Compound, Space group, System, Functional, Workfunction [eV]
PaMnSi2, Cmcm, (150) surface, r²SCAN+rVV10, 4.0
Hf4SnC3, "P63/mmc, hexagonal", (10-10) face, r²SCAN+rVV10, 3.7
Ti3NiZn2, "P-3m1, trigonal", (21-32) face, r²SCAN+rVV10, 3.8
NaPd2Ag, I4/mmm, (114) surface, r²SCAN, 3.7